The recoil ejection of W from the surface of clean W(211) (W PKA (outermost, 8 W–W bonds to the surface), E_PKA = 10.59 eV at 0° to the outward normal, 0.98 nm² cell, 0 K, 1 trajectory) was studied in r2SCAN molecular dynamics, where its rise of the W (at 195.63 fs) equals 3.55 Å and its rise of the W (at 249.63 fs) equals 4.02 Å.